With HSE06, we obtain for a 2D sheet of iron(II) sulfide (FeS) (remark: doubtful: this k-mesh is coarse for a metal) a work function of 4.9 eV. With PBE, we obtain for strontium plumbate (SrPbO3) in P3m1, No. 156 a density of 7.377 g/cm³, a lattice constant a of 3.820 Å, a lattice constant c of 6.105 Å and a mean distance from the Pb site to its 7 nearest neighbours of 2.376 Å. As measured, SrPbO3 (perovskite, Pnma) has a density of 7.828 g/cm³ (from unit-cell volume). With MACE-MPA-0 (machine-learned potential), we obtain for Mn2Cd3Te5 in R-3m, No. 166 (remark: not the ground state) a volume of 27 Å³/atom. Calculations on FeKSiO4 in Pna21, No. 33 with PBE+U yield a magnetic moment of 0.0 μB/atom.